Calculated properties

When an In atom (bonded to 6 O; 3.91 Å from the defect) at an O vacancy holding one H (charge +1; as H on metal; the missing O was bonded to 2 In and 1 Ga; nearest metals Ga at 1.9 Å, In at 2.1 Å, In at 2.5 Å, Ga at 3.5 Å and In at 3.5 Å) in non-crystalline InGaZnO₄ formed by cooling at 270 kelvin per picosecond is calculated with HSE06 on r2SCAN geometries (remark: such values missed their lab check, which had only other elements; a learned potential made the glass), the ¹¹⁵In quadrupolar coupling constant C_Q is 268 MHz.